First-principles data

Q: What does TASK give for CdTl4P4S (No. 160) (same cell size and shape as CdIn4P4S) (remark: doubtful: so small a gap may close between the k-points)?
A: The theoretical band gap is 0.08 eV.